DFT results

P63mc CdSe(10-10) on P-4m2 HgCdTe2(100) [zincblende (110)]; r²SCAN+rVV10; work of separation 0.261 J/m²; shortest distance across 2.80 Å; interface dipole 0.466 eV
P4̄3m copper tantalum telluride (100)/Pbam lead zirconate (001) stack; r²SCAN+rVV10; work of separation 0.850 J/m²; shortest distance across 1.85 Å; interface dipole -0.194 eV